* a free-standing (011) film of 8 cation layers cut from polar orthorhombic (Pca21) ZrO2, polar axis c, with 1 H2O taken up on each face per 38 Å² cell: r²SCAN+rVV10 (remark: not checked against measurements; includes the effect of the field from its faces' net charge; it may have no barrier to the lower form; only metastable) excess stress per face along the cell's 5.27 Å edge (positive if tensile) -1.04 N/m, excess stress per face perpendicular to the cell's 5.27 Å edge (positive if tensile) 0.28 N/m, magnitude of the shear excess stress per face along the cell's 5.27 Å edge 0.07 N/m